First-principles data

Cu₁₂Sn₂SiGe (Fmm2), (010) biaxial strain, ε∥ = -3%, ε⊥ = 0 by PW91 → near-Fermi-level density of states (DOS, window half-width ≈ 0.4 eV) 0.244 states/eV per atom